Calculated properties

According to TPSSh, RbScO2 in P63/mmc (at 4.5 GPa) has a theoretical minimum direct energy gap of 5.034 eV.